Computed values

With HSE, we obtain for a zinc-for-palladium substitution (Zn_Pd) (site 2 of 5) in Pd₁₂PtSn₃ [No. 123] (sublattice concentration 1/24) a calculated energy separation between the highest filled and lowest empty states of 0.000 eV.
Calculations on a neutral P vacancy (site 6 of 7) in Ga4B3P7 [Cm] (42-atom cell) with GGA-PBEsol (remark: doubtful: the moment doesn't fit the electron count, so bands are partly filled on this k-mesh) yield a calculated energy separation between the highest filled and lowest empty states of 0.000 eV.
With HSE, we obtain for an yttrium-for-zirconium substitution (Y_Zr) (site 1 of 2) in AsPdZr [No. 194] (sublattice concentration 1/16) a calculated energy separation between the highest filled and lowest empty states of 0.000 eV.
Calculations on a neutral P-on-In antisite in InGa3P2Sb2 [P-4m2] (32-atom cell) with HSE yield a calculated energy separation between the highest filled and lowest empty states of 0.000 eV.
Calculations on a neutral vacant antimony site (Va_Sb) (next to 1 Al and 3 In) in AlAs₂In₃Sb₂ [No. 1] (periodic cell with 32 atoms) with mBEEF yield a calculated energy separation between the highest filled and lowest empty states of 0.038 eV.
With GGA-PBEsol, we obtain for kesterite-type CZTSe a calculated energy separation between the highest filled and lowest empty states of 0.020 eV.
With r²SCAN, we obtain for a vanadium-for-selenium substitution (site 1 of 2) in ε-indium monoselenide [No. 187] (sublattice concentration 1/16) a calculated energy separation between the highest filled and lowest empty states of 0.000 eV.
With GGA-PBEsol, we obtain for a cobalt-for-silicon substitution (Co_Si) (site 5 of 13) in ordered Sn₀.₁₈₇₅Si₀.₈₁₂₅ [No. 8] (sublattice concentration 1/26) (remark: doubtful: it relaxed to a cell whose proportions differ from the given one's by over 8%) a calculated energy separation between the highest filled and lowest empty states of 0.000 eV.
With r2SCAN0, we obtain for a copper-for-silver substitution (Cu_Ag) in AgAsO₃ [No. 148] (sublattice concentration 1/8) a calculated energy separation between the highest filled and lowest empty states of 2.221 eV.
With r2SCAN+D3(BJ)-ATM, we obtain for ordered GaP₀.₁₂₅As₀.₈₇₅ [No. 146] a calculated energy separation between the highest filled and lowest empty states of 0.000 eV.
Calculations on an aluminum-for-cobalt substitution (Al_Co) in CoO₆PtSr₃ [No. 167] (sublattice concentration 1/4) with HSE (remark: doubtful) yield a calculated energy separation between the highest filled and lowest empty states of 0.232 eV.
Calculations on a neutral interstitial copper atom (Cuᵢ) in As₄In₈P₃Sb [No. 160] (periodic cell with 48 atoms) with LDA yield a calculated energy separation between the highest filled and lowest empty states of 0.000 eV.
With HISS, we obtain for the neutral oxygen self-interstitial (Oᵢ) in FrHO [No. 36] (periodic cell with 36 atoms) a calculated energy separation between the highest filled and lowest empty states of 2.842 eV, a M_tot per cell of 2 μB and a maximum local spin moment of 1.410 μB.
With HSE, we obtain for a neutral vacant mercury site (Va_Hg) (next to 1 Se and 3 Te) in CdHg₃Se₂Te₂ [No. 160] (periodic cell with 32 atoms) a calculated energy separation between the highest filled and lowest empty states of 0.000 eV.
Calculations on PbSe₆Sn₅ [No. 12] with r²SCAN (remark: doubtful: the cell's symmetry or starting geometry may have kept it from a lower structure) yield a calculated energy separation between the highest filled and lowest empty states of 0.000 eV.
With HSE, we obtain for a neutral vacant chlorine site (Va_Cl) (site 1 of 3) in CCl₆SeSr₆ [No. 123] (periodic cell with 28 atoms) a calculated energy separation between the highest filled and lowest empty states of 0.117 eV, a M_tot per cell of 1 μB and a maximum local spin moment of 0.042 μB.
Calculations on Nb substituting for Sc in ScZrRuIn [P4mm] (1 in 8) with HSE yield a calculated energy separation between the highest filled and lowest empty states of 0.000 eV.
With r²SCAN, we obtain for AlAs₂Ga₃Sb₂ [No. 1] a calculated energy separation between the highest filled and lowest empty states of 0.016 eV.
With HSE06+D3(BJ), we obtain for a phosphorus-for-selenium substitution (P_Se) (site 3 of 4) in ordered SnS₁.₂Se₀.₈ [No. 8] (sublattice concentration 1/8) a calculated energy separation between the highest filled and lowest empty states of 0.000 eV.
Calculations on AgPd₂S₃ [No. 164] with r²SCAN yield a calculated energy separation between the highest filled and lowest empty states of 0.163 eV.
Calculations on CoSc [No. 221] with HSE12s (remark: doubtful: the moment doesn't fit the electron count, so bands are partly filled on this k-mesh) yield a calculated energy separation between the highest filled and lowest empty states of 0.000 eV and a maximum local spin moment of 1.628 μB.
Calculations on a lutetium-for-calcium substitution (Lu_Ca) in inverse perovskite Ca₃OSn (sublattice concentration 1/21) with HSE yield a calculated energy separation between the highest filled and lowest empty states of 0.000 eV.
Calculations on H4CoO2Br2 [C2/m] with HSE yield a calculated energy separation between the highest filled and lowest empty states of 4.021 eV and a maximum local spin moment of 2.619 μB.
With GGA-PBEsol, we obtain for a lead-for-indium substitution (Pb_In) in AsGaIn₂Sb₂ [No. 119] (sublattice concentration 1/10) a calculated energy separation between the highest filled and lowest empty states of 0.000 eV.